DFT results

Calculations on Co3ZrO5 (cobalt zirconium oxide) in No. 186 with r2SCAN+U yield a calculated band gap of 2.16 eV.
Calculations on Fe3Mn3Ti3ZrSi2 in No. 156 with r²SCAN yield a formation energy of -0.42 eV per atom.
With r²SCAN, we obtain for SnAl3Ru4Fe4Ta4 in No. 215 a density of 11.41 g/cm³, an energy above competing phases of 93 meV/atom, a cohesive energy of 6.02 eV/atom and a states at Fermi level of 0.21 per eV per atom.
Calculations on LiFeSeS in I212121 with r2SCAN+rVV10 yield a largest atomic moment of 3.43 μB, a magnetisation of 0.00 T and a lead of parallel spins over the best other order of -480 meV per magnetic atom.
With r²SCAN, we obtain for cristobalite-type boron phosphate a shear modulus of 66 GPa and a Young's modulus of 148 GPa.
With LDA against the same mixture relaxed again, we obtain for Cr2CoGa in P-3m1 (compare: mixture) an energy in LDA above the mixture of its competing phases of 102 meV per atom.
Calculations on Al2Te2S in No. 14 with r2SCAN+rVV10 yield a calculated band gap of 2.96 eV.
Calculations on ScTa6Ge in Pm with r²SCAN yield a density of 13.55 g/cm³, an energy above competing phases of 43 meV/atom, a cohesive energy of 7.17 eV/atom and a states at Fermi level of 1.01 per eV per atom.
Calculations on iron dioxide (FeO2) in No. 136 with r²SCAN yield a shear modulus of 66 GPa and a Young's modulus of 171 GPa.
Calculations on BiPd2ZrS6 (bismuth palladium zirconium sulfide) in No. 6 with r2SCAN+rVV10 yield a formation energy of -0.80 eV per atom.
With r2SCAN+rVV10, we obtain for Zr2S5 (zirconium sulfide) in No. 11 a volume of 21.8 Å³ per atom.
With r2SCAN+U, we obtain for a (01-12)-oriented surface of MgHgNi2O4 (magnesium mercury nickel oxide) in No. 164 a surface energy of 0.77 J/m².